Simulation summary

r²SCAN predicts that Lu2Ta2O7 [#227] has a number of electrons in occupied 5d states per Lu atom of 1.1, a barycentre of the filled part of the Lu 5d band referenced to the Fermi energy of -7.08 eV, a number of electrons in occupied 4f states per Lu atom of 14, a barycentre of the filled part of the Lu 4f band referenced to the Fermi energy of -5.71 eV, a number of electrons in occupied 5d states per Ta atom of 2.6 and a barycentre of the filled part of the Ta 5d band referenced to the Fermi energy of -6.40 eV.
r²SCAN predicts that La3RhIn2Al3 [P-62m] has a number of electrons in occupied 5d states per La atom of 2.2, a barycentre of the filled part of the La 5d band referenced to the Fermi energy of -1.92 eV, a number of electrons in occupied 4f states per La atom of 0.1, a barycentre of the filled part of the La 4f band referenced to the Fermi energy of -1.54 eV, a number of electrons in occupied 4d states per Rh atom of 8.3 and a barycentre of the filled part of the Rh 4d band referenced to the Fermi energy of -2.52 eV.